Simulation summary

scandium sesquiselenide (Sc2Se3) in Fddd, orthorhombic, -1.5% uniaxial strain along [001]
functional: r2SCAN
calculated band gap: 0.89 eV
experiment: unstrained Sc2Se3 (Fddd): band gap = 2.13 eV

C4H3N3 in Pc, monoclinic, +3% uniaxial strain along [001]
functional: rVV10
remark: doubtful
hole mass (harmonic mean over directions): 4.798 m_e

osmium tetraoxide (OsO4) in I-42m, tetragonal
functional: PET-OMat-S+D3(BJ) (machine-learned potential)
shear modulus (Hill average): 8.08 GPa
Young's modulus (Hill average): 19.53 GPa
elastic constant C11: 25.02 GPa
elastic constant C12: -1.19 GPa
elastic constant C13: 7.91 GPa
elastic constant C33: 22.22 GPa

CdFeC2O6 in R-3, spins alternating (10-10) planes
functional: PBE0
largest spin moment on one atom: 3.601 μB